- orthorhombic In₂FeTeO₈ (Cmmm): r2SCAN+U maximum ρλ over the transport axes 389 ×10⁻¹⁶ Ω m²
- Ba8Au5F (I-4): DFT (r2SCAN) plasma frequency 1.66 eV, square root of the mean-square Fermi velocity 2.59 ×10⁵ m/s, λ × ρ_0 49.6 ×10⁻¹⁶ Ω m², minimum plasma frequency 1.55 eV, max. plasma freq. 1.71 eV, electrical resistivity times electron mean free path (ρ·λ) for transport along the best axis 47.4 ×10⁻¹⁶ Ω m²
- orthorhombic InYTe₂ (Amm2): r2SCAN+rVV10 valence-band separation E_v1 − E_v2 1.60 eV
- WAs2 (C2/m): DFT (r2SCAN) small-sphere absorption in water over the 400–700 nm range 7.5 μm²/μm³, small-sphere absorption in water over the 700–1350 nm range 4.6 μm²/μm³
- Ba2NiN2 (I4/mmm): DFT (r2SCAN) average volume per atom 21.4 Å³/atom
- tetragonal AuRhLa₂C (P4/mmm): DFT (r2SCAN) reflectance at 450 nm 49 %, reflectance at 550 nm 57 %, reflectance at 633 nm 52 %, reflectance at 650 nm 51 %
- monoclinic CH₆MnN₁₀ (P2₁/c): r2SCAN+rVV10 formation energy from the elements 0.04 eV atom⁻¹
- cubic AlAuCuSc (F4̄3m): DFT (r2SCAN) single-crystal elastic constant C11 151 GPa, single-crystal elastic constant C12 112 GPa, single-crystal elastic constant C44 50.1 GPa
- tetragonal GaIn₄RhSc (P4/mmm): DFT (r2SCAN) (remark: metallic, and in good metals electrons carry most of the heat) bulk-to-shear modulus ratio 2.26, compressional wave velocity 4.19 km s⁻¹, transverse acoustic velocity 2.21 km s⁻¹, mean sound velocity v_m 2.47 km s⁻¹, T_D 267 K, theoretical minimum κ_L 0.63 W m⁻¹ K⁻¹
- SrPuN2 (P63/mmc): hybrid DFT (HSE06) calculated bandgap 1.19 eV
- CsSrBr3 (Pnma): r2SCAN with spin–orbit coupling VB spin splitting 0.00 meV, valence-band spin-splitting constant 0.00 eV Å, spin-orbit-induced spin splitting in the conduction band 0.00 meV, spin-splitting parameter α of the conduction band 0.00 eV Å
- orthorhombic Be₂BaGe₂O₇ (Pmn2₁): hybrid DFT (HSE06) calculated E_g (direct) 6.29 eV, calculated SOC-corrected band gap 6.08 eV